DFT results

At the r²SCAN level, ScIr2Ga7 (I4/mmm) shows a (ρλ)_max (worst transport axis) of 15.0 ×10⁻¹⁶ Ω m².
At the r²SCAN level, Ta2PdPt9 (P4/mmm) shows an electric field gradient Vzz at Ta of -2.13 ×10²¹ V/m², a η of the EFG at Ta of 0.00, a magnitude of CQ(Ta) of 163 MHz, a position of the highest-frequency peak in the tantalum NQR spectrum of 35.0 MHz, an electric field gradient Vzz at Pd of -2.72 ×10²¹ V/m² and a η of the EFG at Pd of 0.00.
At the r²SCAN level, PtZn4 (Im-3m) shows a mean Bader charge on platinum atoms of -1.36 e and a mean Bader charge on zinc atoms of 0.34 e.
According to r²SCAN, Ca6MgGa (I4/mmm) has a compression modulus of 23 GPa.